First-principles data

pristine surface of amorphous Al$_{2}$O$_{3}$, surface Al atom (bonded to 4 O; 2.4 Å below the adsorbate-free surface's top heavy atom) beside intact adsorbed BCl3, adsorbed at a surface density of 0.90 × 10¹⁴ per cm²
functional: HSE06 ΔSCF on r²SCAN+rVV10 geometries
remark: its lab check passed, but had no case like this; one small patch, and a learned potential made the glass; its calibration, in a metal, may not carry over; at best metastable, as a reacted form is lower; a bond of the surface opens
Al 2p3/2 core ionization energy (relative to the vacuum level of the surface with no adsorbate, calibrated using one experimental peak): 80.19 eV